DFT results

## the reaction HCOOH* → HCO* + OH* on Mo(110) precovered with 8.9 Cl per nm², 1.12 nm² cell
RPBE//rev-vdW-DF2 results
remark: the layer rearranges into a higher form than its reference, and a lower one may exist
reaction barrier measured from the adsorbed reactant: 2.21 eV
reverse activation barrier from the separately adsorbed products: 1.45 eV
apparent activation energy relative to the gas-phase reactant: 2.29 eV

## one Ti atom on a free-standing pristine MoSe2 monolayer with the trigonal prismatic 1H structure, at the transition state for passing through
r2SCAN+rVV10 results
absolute out-of-plane displacement from the sheet mid-plane: 1.70 Å
Ti Bader charge: 1.41 e
atomic moment of titanium by Hirshfeld analysis: 0.00 Bohr magnetons
N↑ − N↓: 0 Bohr magnetons
shortest Ti–Se distance d_min: 2.32 Å
shortest Ti–Mo distance d_min: 2.40 Å

## free-standing (001) slab of polar orthorhombic (Pca21) ZrO2 with 2 cation layers, polar axis c, with 2 H2O taken up on each face per 27 Å² cell, faces named by its polarization as cut
LDA on r2SCAN+rVV10 geometries results
remark: not checked against measurements; the film left that phase as it relaxed, and what it became depends on the search
surface excess energy per unit area relative to the parent crystal and gaseous H2O at 0 K, averaged over both sides: -0.572 J m-2
E − E_ref (ref.: bulk monoclinic P21/c with isolated H2O at 0 K): -436.1 meV per cation

## interstitial N at the (101) twin boundary in C54 TiSi2, one solute atom per 0.80 nm², with a the shortest axis and c the longest
PBEsol results
remark: not checked against measurements
ground-state-site segregation energy from an interstitial site in bulk TiSi2 (negative if energetically favourable): -0.54 eV